vacant O site near the junction of SiO$_{2}$ with the (111) surface of Si, distance to interface 2 = 2.2 Å, in a-SiO$_{2}$, Si coordination number 2 by HISS (remark: one site in one model; a metastable level in HSE06; the carrier is trapped on other atoms nearby; its rebonding leaves an atom further out short of a bond; the same calculation in HSE06 missed its lab check) -> E(+2/+1) − E$_{V}$, with E$_{V}$ of Si 0.26 eV